| Compound | Functional | Electron barrier from the first layer into the second layer [eV] | Calculated band gap of the first layer [eV] | Calculated band gap of the second layer [eV] |
|---|---|---|---|---|
| Al0.75Ga0.25N/Al0.5625Ga0.4375N on GaN(0001) | HSE06 + spin-orbit coupling | -0.262 | 4.54 | 4.22 |